Calculated properties

r2SCAN+U predicts that HfCrSr2O6 in I4/m, No. 87 has a K/G of 1.71, a speed of sound (longitudinal) of 6.85 km s⁻¹, a transverse elastic wave velocity v_t of 3.93 km s⁻¹, an average speed of sound of 4.36 km s⁻¹, a T_D of 561 K and a minimum phonon thermal conductivity of 1.5 W m⁻¹ K⁻¹.
r2SCAN+rVV10 predicts that ordered La3BiTe1.5Se0.5 in C2/m, No. 12 (remark: metallic, and in good metals electrons carry most of the heat) has a K/G of 1.92, a speed of sound (longitudinal) of 3.77 km s⁻¹, a transverse elastic wave velocity v_t of 2.09 km s⁻¹, an average speed of sound of 2.33 km s⁻¹, a T_D of 215 K and a minimum phonon thermal conductivity of 0.42 W m⁻¹ K⁻¹.
r²SCAN predicts that Ag2MgF4 in Cmmm has a K/G of 3.76, a speed of sound (longitudinal) of 4.05 km s⁻¹, a transverse elastic wave velocity v_t of 1.80 km s⁻¹, an average speed of sound of 2.03 km s⁻¹, a T_D of 240 K and a minimum phonon thermal conductivity of 0.68 W m⁻¹ K⁻¹.
r²SCAN predicts that Au2PtMg6 in Immm, No. 71 (remark: metallic, and in good metals electrons carry most of the heat) has a K/G of 3.98, a speed of sound (longitudinal) of 3.66 km s⁻¹, a transverse elastic wave velocity v_t of 1.59 km s⁻¹, an average speed of sound of 1.79 km s⁻¹, a T_D of 193 K and a minimum phonon thermal conductivity of 0.50 W m⁻¹ K⁻¹.
r2SCAN+U predicts that CaMn(SeO4)2 in I-4m2 has a K/G of 2.42, a speed of sound (longitudinal) of 5.61 km s⁻¹, a transverse elastic wave velocity v_t of 2.90 km s⁻¹, an average speed of sound of 3.24 km s⁻¹, a T_D of 410 K and a minimum phonon thermal conductivity of 1.1 W m⁻¹ K⁻¹.
r2SCAN+rVV10 gives BiCa3P in P4/mbm, No. 127 a K/G of 1.53, a speed of sound (longitudinal) of 4.49 km s⁻¹, a transverse elastic wave velocity v_t of 2.65 km s⁻¹, an average speed of sound of 2.94 km s⁻¹, a T_D of 279 K and a minimum phonon thermal conductivity of 0.55 W m⁻¹ K⁻¹.
r2SCAN+rVV10 gives C15H15Cl5Cu5N3S3 in Cm, No. 8 a K/G of 3.04, a speed of sound (longitudinal) of 3.81 km s⁻¹, a transverse elastic wave velocity v_t of 1.82 km s⁻¹, an average speed of sound of 2.05 km s⁻¹, a T_D of 267 K and a minimum phonon thermal conductivity of 0.79 W m⁻¹ K⁻¹.
r²SCAN gives HfY2CaO6 in R3, No. 146 a K/G of 2.14, a speed of sound (longitudinal) of 6.28 km s⁻¹, a transverse elastic wave velocity v_t of 3.37 km s⁻¹, an average speed of sound of 3.76 km s⁻¹, a T_D of 465 K and a minimum phonon thermal conductivity of 1.2 W m⁻¹ K⁻¹.
r²SCAN gives Ir5FeSc2B2 in P4/mbm, No. 127 (remark: metallic, and in good metals electrons carry most of the heat) a K/G of 2.15, a speed of sound (longitudinal) of 5.37 km s⁻¹, a transverse elastic wave velocity v_t of 2.88 km s⁻¹, an average speed of sound of 3.21 km s⁻¹, a T_D of 404 K and a minimum phonon thermal conductivity of 1.1 W m⁻¹ K⁻¹.
r2SCAN+U gives CoBaF5 in P212121, No. 19 a K/G of 1.81, a speed of sound (longitudinal) of 3.90 km s⁻¹, a transverse elastic wave velocity v_t of 2.20 km s⁻¹, an average speed of sound of 2.45 km s⁻¹, a T_D of 302 K and a minimum phonon thermal conductivity of 0.79 W m⁻¹ K⁻¹.
r²SCAN gives Ga4Rh3MgLa2 in P-4m2, No. 115 (remark: metallic, and in good metals electrons carry most of the heat) a K/G of 6.19, a speed of sound (longitudinal) of 4.04 km s⁻¹, a transverse elastic wave velocity v_t of 1.47 km s⁻¹, an average speed of sound of 1.67 km s⁻¹, a T_D of 185 K and a minimum phonon thermal conductivity of 0.53 W m⁻¹ K⁻¹.
r²SCAN predicts that InAuPtSc in F-43m, No. 216 (remark: metallic, and in good metals electrons carry most of the heat) has a K/G of 4.27, a speed of sound (longitudinal) of 3.78 km s⁻¹, a transverse elastic wave velocity v_t of 1.60 km s⁻¹, an average speed of sound of 1.81 km s⁻¹, a T_D of 204 K and a minimum phonon thermal conductivity of 0.56 W m⁻¹ K⁻¹.
r2SCAN+rVV10 gives Cu2O(SeO3)2 in Pba2 a K/G of 1.59, a speed of sound (longitudinal) of 4.16 km s⁻¹, a transverse elastic wave velocity v_t of 2.43 km s⁻¹, an average speed of sound of 2.70 km s⁻¹, a T_D of 349 K and a minimum phonon thermal conductivity of 0.95 W m⁻¹ K⁻¹.
r²SCAN predicts that Hf2CaN3 in P63/mmc, No. 194 (remark: metallic, and in good metals electrons carry most of the heat) has a K/G of 1.40, a speed of sound (longitudinal) of 6.42 km s⁻¹, a transverse elastic wave velocity v_t of 3.89 km s⁻¹, an average speed of sound of 4.30 km s⁻¹, a T_D of 551 K and a minimum phonon thermal conductivity of 1.5 W m⁻¹ K⁻¹.
In experiments on LiCl (NaCl structure, Fm-3m), the longitudinal speed of sound is 5.26 km/s (polycrystal, derived from elastic constants and density, VRH average) and the Debye temperature is 429 K (0 K, from elastic constants, low-temperature limit). In experiments on LiCl (rock salt, Fm-3m), the transverse speed of sound is 3.052 km/s (295 K, Hill average of single-crystal constants, ultrasonic pulse). r²SCAN gives lithium chloride in P63mc, No. 186 a K/G of 2.85, a speed of sound (longitudinal) of 4.73 km s⁻¹, a transverse elastic wave velocity v_t of 2.32 km s⁻¹, an average speed of sound of 2.60 km s⁻¹, a T_D of 283 K and a minimum phonon thermal conductivity of 0.70 W m⁻¹ K⁻¹.
r²SCAN gives PtNb3Ta4 in P4/mmm, No. 123 (remark: metallic, and in good metals electrons carry most of the heat) a K/G of 2.60, a speed of sound (longitudinal) of 4.73 km s⁻¹, a transverse elastic wave velocity v_t of 2.39 km s⁻¹, an average speed of sound of 2.68 km s⁻¹, a T_D of 307 K and a minimum phonon thermal conductivity of 0.78 W m⁻¹ K⁻¹.